Fddd SrN6(001)/Ima2 Ba2In2O5(100) heterostructure by r2SCAN+rVV10 with HSE06 band edges => valence-band offset (SrN6 minus Ba2In2O5) -1.20 eV, conduction-band offset (SrN6 minus Ba2In2O5) 1.54 eV
interface between Fe(110) and rock salt-type SrO(001) by r2SCAN+rVV10 => separation between the metal and substrate slabs 2.54 Å
Ni(001) on Si3N4(10−10) (β-silicon nitride structure) by r2SCAN+rVV10 (remark: this method failed its lab check) => interface separation energy 2.97 J m⁻², Wad (capped at 2γ_metal) 2.97 J m⁻², wetting angle 89 °
ZnO–MgxZn1−xO (x = 0.1875) heterointerface (substrate: GaN(0001)) by HSE06 + spin-orbit coupling => conduction-band offset (Mg0.1875Zn0.8125O minus ZnO) 0.248 eV, calculated Eg(ZnO) 2.459 eV, calculated Eg(Mg0.1875Zn0.8125O) 2.844 eV
interface between Pd(111) and HfO2(111) (baddeleyite type) by r2SCAN+rVV10 with HSE06 band edges => n-type barrier height 2.47 eV
Pnma NiSi(011) grown on Pbca ZnSb(001) by r2SCAN+rVV10 => smallest cross-interface atomic separation 2.41 Å, interface dipole barrier 0.39 eV
film of RuSb on SiGe(110) by r2SCAN with HSE06 band edges (remark: this method failed its lab check) => n-type barrier height 0.61 eV, p-type barrier height 0.42 eV
P42/nmc HfO2(001), distorted by relaxation, on Im-3m W(100) by r2SCAN+rVV10 (remark: this method missed its lab check) => out-of-plane static dielectric constant of the film material (bulk value) 16.9, surface-normal component of the film material's bulk electronic dielectric tensor 4.48
P-4m2 Ga2AsP(112) [zincblende (110)] on P-4m2 InGaP2(112) [zincblende (110)], fit 2 by HSE (remark: not checked against measurements) => valence-band offset (Ga2AsP minus InGaP2) 0.16 eV, conduction-band offset (Ga2AsP minus InGaP2) 0.13 eV
Al0.5B0.5O0.91N0.39/GaN interface by dielectric-dependent PBE0 (remark: a learned potential made the glass) => calculated electronic band gap of the insulating layer 6.793 eV
Fm-3m YB12(100) on P4/nmm WO3(001) by r2SCAN+rVV10 => smallest cross-interface atomic separation 1.42 Å, interface dipole barrier -2.34 eV
Pm-3m RuAl(110) on P4mm BaTiO3(100) by r2SCAN+rVV10 with HSE06 band edges (remark: this method failed a lab check: a barrier's change between two metals on one substrate) => n-type barrier height 0.50 eV, p-type barrier height 2.78 eV